Y$_{4}$Cd$_{3}$In (R$\bar{3}$m) was studied in DFT (r2SCAN), where its mass density equals 6.40 g/cm³, its formation energy with respect to competing phases equals 0 meV atom⁻¹, its cohesion energy equals 3.22 eV/atom and its DOS at E$_{F}$ equals 0.84 per eV per atom.
VMn2PdP2 (Pmc21) was studied in DFT (r2SCAN), where its mass density equals 6.64 g/cm³, its formation energy with respect to competing phases equals 80 meV atom⁻¹, its cohesion energy equals 4.27 eV/atom and its DOS at E$_{F}$ equals 0.24 per eV per atom.
Cs$_{3}$SbS$_{3}$ (P2$_{1}$3) was studied in r²SCAN+rVV10, where its mass density equals 3.84 g/cm³, its formation energy with respect to competing phases equals -84 meV atom⁻¹ and its cohesion energy equals 3.24 eV/atom.
Within DFT (r2SCAN), Ag3Mg4F12 (Im-3) is found to have a mass density of 4.63 g/cm³, a formation energy with respect to competing phases of 22 meV atom⁻¹, a cohesion energy of 4.22 eV/atom and a DOS at E$_{F}$ of 0.80 per eV per atom.